DFT results

In2Ga2PAs3 in #156, at 6 GPa by PET-MAD-S 1.6 (machine-learned potential) (remark: without LO-TO splitting) => maximum zone-center phonon frequency (no LO-TO splitting) 356 cm⁻¹